We ran PBE0 on WO3 [Pm-3m] and found that its calculated band gap E_g is 2.16 eV. When WO3 (monoclinic, P21/c) is measured, the band gap is 2.8 eV.

When VOTe [Pmn2_1] (on the lattice of VOSe) is calculated with DFT-PBEsol, the calculated band gap E_g is 0.00 eV.

We ran HSE06@PBE on Ge2SiN4 [I-42d] and found that its calculated band gap E_g is 4.11 eV.

When α-MnSO4 (spins ferromagnetic) is calculated with HSEsol, the calculated band gap E_g is 4.87 eV.

When RbSnF3 [Pm-3m] is calculated with WC, the calculated band gap E_g is 1.51 eV.

When SnMoTe4 [P2/m] is calculated with DFT (LDA), the calculated band gap E_g is 0.00 eV.

When ordered Mg0.5Zn0.5O [P3m1] (P3m1 order with 50% unlike pairs) is calculated with PBE+D3(BJ), the calculated band gap E_g is 1.78 eV. As measured, Mg0.5Zn0.5O (alloy) has a band gap of 4.5 eV (film).

We ran DFT-PBE on YGaAl2N4 [Cm] and found that its calculated band gap E_g is 2.01 eV.

When Ca4SnPbO8 [P2/m] is calculated with DFT-r2SCAN, the calculated band gap E_g is 2.47 eV.

We ran PBE0 on YAlO3 [R-3c] and found that its calculated band gap E_g is 7.58 eV.

When MgCdSn2O6 [R3] is calculated with PW91, the calculated band gap E_g is 1.61 eV.

We ran DFT-r2SCAN on La3Ti2AlO9 [P4/mmm] (+2% biaxial strain in the (100) plane, other dimensions held) and found that its calculated band gap E_g is 0.00 eV.

We ran WC on MnCoPt3Ni3 [P-4m2] (-0.75% biaxial strain in the (001) plane) and found that its calculated band gap E_g is 0.00 eV.

When Mg6Zn2Te7Se [Imm2] (-2.25% biaxial strain in the (001) plane) is calculated with HSE06@PBE, the calculated band gap E_g is 1.03 eV.

When Ta3Co3Ge2Si [P-6] is calculated with WC, the calculated band gap E_g is 0.00 eV.

When zinc-blende BN is calculated with DFT (LDA), the calculated band gap E_g is 4.35 eV. In the lab, it shows a band gap of 6.36 eV (cubic).

We ran DFT-PBE on MnInAl [Fmmm] and found that its calculated band gap E_g is 0.00 eV.

We ran LAK on SrPbPBr [Pmm2] and found that its calculated band gap E_g is 0.39 eV.

When diaspore (HAlO2) is calculated with r2SCAN+D3(BJ), the calculated band gap E_g is 6.67 eV.

When In5Sn [R32] is calculated with PW91, the calculated band gap E_g is 0.00 eV.

When SrNb2C2 [P2/m] (-3% biaxial strain in the (001) plane) is calculated with DFT-r2SCAN, the calculated band gap E_g is 0.00 eV.

When CoNi2Si6 [Immm] (+1.5% biaxial strain in the (001) plane) is calculated with DFT-PBEsol, the calculated band gap E_g is 0.00 eV.

When marshite (CuI) is calculated with DFT-HSE06, the calculated band gap E_g is 2.66 eV. In experiments on it, the band gap is 3.0 eV.

We ran DFT-r2SCAN on FeTi2P2Cl2 [Cm] (remark: doubtful) and found that its calculated band gap E_g is 0.00 eV.